| Formula | Space group | System | Method | Remark | Result |
|---|---|---|---|---|---|
| Rb2CrCl4 (100) surface | I4/mmm | d_slab = 7.4 Å | DFT-r2SCAN | - | net magnetic moment μ 0.57 μB per atom |
| Li8TeSe3O16 | P2 | - | DFT-PBEsol | - | mean bond length at the Te site for 6-fold coordination 1.954 Å; mean bond length at the Se site for 6-fold coordination 1.843 Å |
| MnRhAs | P63mc | - | DFT-PBEsol | - | speed of sound (shear waves, polycrystal) 1.992 km s⁻¹; elastic-constant Debye temperature T_D 273.6 K |
| Zr2Ti3NbN6 | Pm | V_Ti× defect (site 3 of 3), relative to the pure elements, supercell of 24 atoms | PET-OMat-S (machine-learned potential) | - | E_form 3.25 eV |
| RuPtAl2 | P4/mmm | Al_Ru× defect, calculated in a cell of 32 atoms | DFT-r2SCAN | - | density of states within about 0.4 eV of the Fermi energy 0.216 states/eV per atom |
| CsKIn2F6 | R3 | - | DFT-r2SCAN | - | cell volume per atom 19.7 Å3/atom |
| NbCu2 | P6/mmm | Mo_Nb defect, 1/12 substitution | DFT-HSE06 | doubtful: it includes the strain energy of another functional's geometry | ΔE_sub 1.18 eV |
| Sr2CaP2O8 | R-3m | Ge_P defect, 1/8 substitution | DFT-r2SCAN | - | ΔE_sub 6.18 eV |
| LaFeAl4 | Pmma | - | SevenNet-l3i5 (machine-learned potential) | - | ΔE_f -0.49 eV atom⁻¹ |
| AlN | R3m | neutral N vacancy (site 1 of 5), 70-atom cell, N-rich | PET-OMat-S (machine-learned potential) | - | E_form 4.30 eV |
| VW3O8 | Immm | - | DFT-PBEsol | - | cell volume per atom 10.7 Å3/atom |
| InSbSeTe2 | R-3m | sheet, 2 layers | r²SCAN+rVV10 | - | calculated energy gap 0.64 eV |